Computed values

We ran r²SCAN on V_O near the a-SiO2/a-InGaZnO4 interface, model 2 (within a-SiO2, 4.4 Å beyond interface 1, first shell of 2 Si) (remark: one site in one model; a nearby site is lower; a lower state of another sort isn't counted; not converged with the cell's size; the same calculation in HSE06 missed its lab check) and found that its Fermi level above the amorphous InGaZnO4 VBM at which charge states +2 and 0 have equal formation energy is 1.08 eV.